MgZnSSe [P3m1], -1% biaxial strain in the (0001) plane | PBE | volume: 23 Å³/atom
Sn2NiAu [P-3m1, #164] | PBEsol | density of states within about 0.2 eV of the Fermi energy: 0.448 states/eV per atom | average band velocity magnitude at E_F: 7.387 10⁵ m/s
Ga3Hf5 [P6_3/mcm, #193], +1.2% biaxial strain in the (0001) plane | PBE | computed energy band gap: 0.0 eV
Hg4ScY3 [Im-3m, #229] | LDA | density of states within about 0.2 eV of the Fermi energy: 1.136 states/eV per atom